Calculated properties

rutile TiO₂, substitutional Ag impurity at the Ti site (Ag_Ti), charge -2, spin 1/2, about C2h symmetry, nucleus: Ti with 6 O at 1.85 to 2.00 Å, 3.58 Å from the atom with the most spin, mean of 4 alike by r2SCAN on HSE06 geometries (remark: not checked against measurements) -> quadrupole coupling eQVzz/h of ⁴⁷Ti -30.3 MHz